| Formula | Case | Method | Remark | Result |
|---|---|---|---|---|
| In-Ga-Zn oxide (amorphous, 5:1:6 metal atomic ratio) | In atom (neighbours O at 2.06, 2.06, 2.14, 2.15 and 2.18 Å; nearest metal Zn at 3.18 Å; 2.43 Å from the defect) at interstitial H (charge +1; as a hydroxyl; nearest metals Zn at 2.3 Å, In at 2.4 Å, In at 2.5 Å, Zn at 2.6 Å and In at 3.0 Å) | HSE06 on r²SCAN geometries | such values missed their lab check, which had only other elements; a learned potential made the glass | C_Q (e²qQ/h) of ¹¹⁵In 179 MHz; EFG tensor asymmetry 0.64 |
| In-Ga-Zn oxide (amorphous, 2:1:2 metal atomic ratio) | In atom (bonded to 4 O at 2.02 to 2.17 Å), pristine structure from quench run 2 | HSE06 on r²SCAN geometries | such values missed their lab check, which had only other elements; a learned potential made the glass | C_Q (e²qQ/h) of ¹¹⁵In 368 MHz |